Simulation summary

With PBE, we obtain for Pd2GeSi (Pmn21) an electronic density of states near the Fermi level (within about 0.2 eV) of 0.269 states/eV per atom.